{"compound": "HfTi2Al4", "space_group": "I4/mmm", "system": "lead-for-aluminum substitution (PbAl), 1 out of 16", "method": "PBEsol", "DOS near EF (about ±0.4 eV) [states/eV per atom]": 0.702}